AuGaSeTe (space group P-6m2)
functional: PBE+D3(BJ)
ΔEf: 0.0 eV per atom

Cd3Hg3SSe5 (space group P3m1)
functional: SevenNet-l3i5+D3(BJ) (machine-learned potential)
ΔEf: -0.4 eV per atom

ordered Cd0.25Hg0.75S0.875Se0.125 (space group Cm)
functional: PBEsol+D3(BJ)
ΔEf: -0.4 eV per atom

ordered Hg0.25Mg0.75S0.5Se0.5 (space group Cmm2)
functional: PET-OMat-S (machine-learned potential)
ΔEf: -1.0 eV per atom

Ba2NiB6O12 (space group R-3)
functional: rev-vdW-DF2
remark: doubtful: it includes the strain energy of another functional's geometry
ΔEf: -2.6 eV per atom

NbSbI (space group R3m)
functional: PBE+D2
remark: doubtful: it includes the strain energy of another functional's geometry
ΔEf: -0.1 eV per atom

W4BSe (space group I-4m2)
functional: GGA-PBE
ΔEf: 0.8 eV per atom

TiGeO4 (space group Cmmm)
functional: GGA-PBEsol
ΔEf: -2.5 eV per atom

Hf2ZrSnS8 (space group R3m)
functional: GGA-PBE
ΔEf: -1.0 eV per atom

ordered Sn0.5Ge0.25Si0.25O2 (space group C2/m)
functional: GGA-PBEsol
remark: doubtful: it includes the strain energy of another functional's geometry
ΔEf: -1.9 eV per atom

Mg2PI (space group P3m1)
functional: SCAN
ΔEf: -1.0 eV per atom

NiCuAl (space group P3m1)
functional: GGA-PBEsol
ΔEf: -0.2 eV per atom

Pb2NbZrO6 (space group P4/mmm)
functional: rSCAN
remark: doubtful: it includes the strain energy of another functional's geometry
ΔEf: -2.5 eV per atom

ordered Si2.5Ge0.5C2 (space group R3m)
functional: GGA-PBEsol
ΔEf: 0.0 eV per atom

ordered In0.125Al0.875 (space group P4/mmm)
functional: PET-OMat-S (machine-learned potential)
ΔEf: 0.1 eV per atom

YLi2B2C (space group I4/mmm)
functional: AM05
ΔEf: -0.1 eV per atom

ordered W0.5Mo0.5 (space group Ama2)
functional: GGA-PBEsol
remark: doubtful: it includes the strain energy of another functional's geometry
ΔEf: 0.1 eV per atom

YInAl2N4 (space group Cm)
functional: GGA-PBE
ΔEf: -0.7 eV per atom

Pb2ZnSSe2 (space group Cm)
functional: MACE-MPA-0 (machine-learned potential)
ΔEf: -0.5 eV per atom

ordered Mg0.5Cd0.5SnO3 (space group Pmn2_1)
functional: GGA-PBEsol
ΔEf: -1.8 eV per atom

Na3BiMn2O6 (space group Fddd)
functional: PBE+U
ΔEf: -1.8 eV per atom

ordered ZnS0.25Se0.75 (space group P3m1)
functional: GGA-PBEsol
ΔEf: -0.7 eV per atom

Ni5AuSn2 (space group Amm2)
functional: GGA-PBEsol
ΔEf: -0.2 eV per atom

K4BiNbCl12 (space group R-3m)
functional: GGA-PBEsol
ΔEf: -1.6 eV per atom